Formula  Space group  System  Functional  Remark  Result
Cd2Mg2ZnSe5  R3m  -  GGA-PBEsol  -  hole mass (harmonic mean over directions) 0.321 m_e
NbWV2Ge2  P4mm  -  GGA-PBEsol  doubtful: the cell is unstable against strain in DFT  elastic constant C11 199.2 GPa; elastic constant C12 274.8 GPa; elastic constant C13 149.5 GPa; elastic constant C33 368.7 GPa; elastic constant C44 74.43 GPa
TaPd2Ni  P4/mmm  -3.6% biaxial strain in the (001) plane  HSE  -  density of states within about 0.2 eV of the Fermi level 0.544 states/eV per atom; spin polarisation near the Fermi level 74.21 %; largest spin moment on one atom 0.426 μB; energy relative to the unstrained cell 43.52 meV/atom; mean in-plane stress, positive in tension -14.54 GPa
MnCrAlB2  C2/m  -  PET-OMat-S (machine-learned potential)  -  volume 9.2 Å³/atom